At the vdW-DF2 level, SiPh(OMe)3 adsorbed on bare W(110) (adsorbed without dissociation, 0.67/nm²) shows a shortest C_ads–W_surf bond distance of 2.31 Å. According to CCSD(T)//PBE0-D3(BJ), the gas-phase reaction Ir(allyl)(chd) → Ir(allyl) + chd (chd: 1,3-cyclohexadiene) (remark: not checked against measurements) has a bond-breaking enthalpy at 298 K of 313.6 kJ mol⁻¹. At the HSE06 on r2SCAN geometries level, Lu-doped β-Ga₂O₃ (C2/m, 8.33% of Ga sites substituted, 3.2×10²¹ cm⁻³) (periodic neutral impurity centers, 6 O in the first coordination shell, pristine r2SCAN lattice vectors, non-SOC calculation) (remark: not checked against measurements) shows an impurity potential seen by electrons 1.74 eV from EC at a crystal momentum transfer of 0.87 Å⁻¹ (rms matrix element × V_cell) of 24 eV Å³. At the HSE06 at r2SCAN's lattice level, the selenium-nitrogen pair (Se_Si–N_Si) in Si (silicon) (charge 0, C3v symmetry, local vibrational mode: the only one, 2-fold degenerate) shows a harmonic vibrational frequency (64-site supercell, single k-point) of 669 cm^-1. According to optB88-vdW//rev-vdW-DF2, the reaction chain-C6* → CCCC* + C2* on Al-terminated Al3Ti(110) (chain-C6: a chain of bare carbon atoms) (remark: not checked against measurements) has a reaction energy with each species adsorbed separately of 0.26 eV. According to r2SCAN+SOC, tetragonal Li₂CuSn₂ [I4₁/amd] (r2SCAN-relaxed structure) has a G/A (ballistic) across (001) of 0.368 ×10¹⁵ S/m², a G/A (ballistic) across (100) of 0.431 ×10¹⁵ S/m², a G/A (ballistic) across (110) of 0.436 ×10¹⁵ S/m², a G/A (ballistic) across (101) of 0.433 ×10¹⁵ S/m² and a G/A (ballistic) across (111) of 0.437 ×10¹⁵ S/m². According to r2SCAN + T-matrix and Boltzmann transport, a hydrogen dopant on a phosphorus site (H_P) in zincblende boron phosphide (1 x 10^20 uncharged defects per cm³, hydrogen relaxed away from the ideal site) (remark: this method missed its lab check) has a κ_lat at room temperature with boundary scattering (L = 20 nm) of 24.2 W/mK, a κ_lat at room temperature with boundary scattering (L = 100 nm) of 49.0 W/mK and a κ_lat at room temperature with boundary scattering (L = 1000 nm) of 84.7 W/mK. At the LDA level, LaAlO₃ with the perovskite structure ((001) epitaxial film at a biaxial misfit strain of -3%, I4/mcm phase, pseudocubic axes chosen so that a ≤ b) (remark: the same calculation in PBEsol on the r2SCAN+rVV10 structure missed its lab check) shows an ε∞ along a of 4.68, a high-frequency dielectric constant along b of 4.68 and an optical dielectric constant along the c axis of 4.91.